PBEsol on HSE06 geometries run on 4H-SiC, F–vacancy defect pair (F_C–Va_Si), 4H polytype, charge -2, spin 1/2, on the hexagonal site of Si and the quasi-cubic site of C, about C1 symmetry, nucleus: C with 4 Si at 1.88 to 1.92 Å, 2.91 Å from the atom with the most spin finished: isotropic ¹³C hyperfine coupling constant = 16.1 MHz, dipolar ¹³C hyperfine coupling constant T (A∥ = a_iso + 2T) = 3.63 MHz, net spin within the atom's Voronoi cell = 0.035 electrons
DFT-HSE06 run on C (space group Fd-3m), Cl on C's site, charge 0, spin 3/2, about C2v symmetry, nucleus: C with 4 C at 1.51 to 1.58 Å, 3.2 Å from the atom with the most spin, mean of 4 alike (remark: the ground state is unsure) finished: isotropic ¹³C hyperfine coupling constant = 8.01 MHz, dipolar ¹³C hyperfine coupling constant T (A∥ = a_iso + 2T) = 0.47 MHz, net spin within the atom's Voronoi cell = 0.012 electrons, s contribution to the site's PAW-sphere spin magnetisation = 0.003 electrons, p-orbital spin population in the atom's PAW sphere = -0.005 electrons
DFT-HSE06 run on ZrHfO4 (space group Pc, no. 7), O-site C, polar orthorhombic phase, Hf and Zr in alternate (001) planes, charge +1, spin 1/2, on the O site with 2 Hf and 2 Zr at a mean 2.19 Å, about C1 symmetry, nucleus: C with 1 O at 1.43 Å, 2 Zr at 2.23 to 2.26 Å and 2 Hf at 2.36 to 2.53 Å, part of the defect and with the most spin (remark: this charge is never the stable one) finished: isotropic ¹³C hyperfine coupling constant = 54.4 MHz, dipolar ¹³C hyperfine coupling constant T (A∥ = a_iso + 2T) = 62.3 MHz, net spin within the atom's Voronoi cell = 0.644 electrons, s contribution to the site's PAW-sphere spin magnetisation = 0.019 electrons, p-orbital spin population in the atom's PAW sphere = 0.336 electrons
r²SCAN on HSE06 geometries run on low quartz (SiO2), C–Sn defect pair (C_O–Sn_Si), charge +1, spin 1/2, about C1 symmetry, nucleus: C with 2 O at 1.36 to 1.42 Å and 1 Si at 1.97 Å, part of the defect and with the most spin (remark: this charge is never the stable one; in a test radical the isotropic part was over 25% off the all-electron value) finished: isotropic ¹³C hyperfine coupling constant = 252 MHz, dipolar ¹³C hyperfine coupling constant T (A∥ = a_iso + 2T) = 80.6 MHz